First-principles data

* rutile SnO2 [P42/mnm], (101) surface, 5.3 Å film: DFT (LDA) calculated electronic band gap 0.75 eV [experiment: bulk SnO2 (tetragonal, P42/mnm): band gap = 3.6 eV]
* monoclinic MgY₂HfO₆ [P2₁/c, no. 14]: MS0 calculated lowest direct bandgap 5.619 eV
* hexagonal nickelous chloride [P6₃mc, no. 186], freestanding sheet, 2-layer stack: r²SCAN+rVV10 cleaving energy 0.25 J/m²
* orthorhombic TaRuSi [Pnma, no. 62], (010) facet, t_film = 5.8 Å: BEEF-vdW electronic DOS in a window of about ±0.2 eV centered on the Fermi energy 0.960 states/eV per atom
* tetragonal Hf₂NbGe₂ [P4/mbm, no. 127]: DFT-HSE06 formation energy per atom -0.78 eV/atom
* monoclinic Pb₂HgS₃ [C2/m, no. 12], (100) facet, t_film = 18.0 Å: DFT (LDA) (remark: doubtful: it includes the strain energy of another functional's geometry) surface energy σ 0.46 J/m²
* monoclinic Zr₅GaSn₂ [C2/c, no. 15], neutral zirconium-on-tin antisite defect, vs. pure elements, 32 atoms/cell: r²SCAN+SOC (remark: doubtful: it includes the strain energy of another functional's geometry) defect formation energy 2.36 eV
* cubic Ti₃Sn [Pm3̄m, no. 221], indium incorporated on the tin sublattice, site fraction 1/8: DFT-HSE06 substitutional energy 0.70 eV
* BaIrPtGa2 [P4/nmm], neutral Pt-on-Ir antisite, 30-atom cell: DFT-HSE06 electronic DOS in a window of about ±0.4 eV centered on the Fermi energy 0.357 states/eV per atom
* monoclinic Ba₂ZnO₃ [C2/c, no. 15], lutetium incorporated on the barium sublattice (site 1 of 2), site fraction 1/8: WC calculated widest DOS gap near the Fermi level EF 2.555 eV, calculated energy gap between occupied and unoccupied states 0.000 eV
* hexagonal Y₂CSe [P6₃/mmc, no. 194], nitrogen incorporated on the carbon sublattice, site fraction 1/8: DFT-r2SCAN calculated widest DOS gap near the Fermi level EF 0.201 eV, calculated energy gap between occupied and unoccupied states 0.000 eV
* monoclinic Ni₈Au₃ [C2/m, no. 12]: PET-OMat-S (machine-learned potential) ΘD (elastic) 299.9 K